First-principles data

crystal  case  theory  remark  result
C_O close to the interface of the a-SiO2/a-InGaZnO4 heterostructure, model no. 2  2.0 Å into the amorphous InGaZnO4 from interface 1  HISS  one site in one model; the glass itself may hold the carrier; includes a wider rearrangement of the stack; an unsure charge correction; the same calculation in HSE06 missed its lab check  thermodynamic transition level ε(+4/+1) relative to the valence band maximum of amorphous InGaZnO4 3.33 eV
near-interfacial O_i defect in an a-Al2O3/a-InGaZnO4 stack  0.8 Å into the amorphous InGaZnO4 from interface 1, bonded to 1 O at charge +2, bonded to 1 Al + 1 Ga + 1 Zn at charge -2  TASK  one site in one model; a metastable level in HSE06; the glass itself may hold the carrier; includes a wider rearrangement of the stack; the defect moves or rebonds away from this site; not converged with the cell's size; the same calculation in HSE06 missed its lab check  thermodynamic transition level ε(0/-1) relative to the valence band maximum of amorphous InGaZnO4 0.17 eV; thermodynamic transition level ε(-1/-2) relative to the valence band maximum of amorphous InGaZnO4 0.08 eV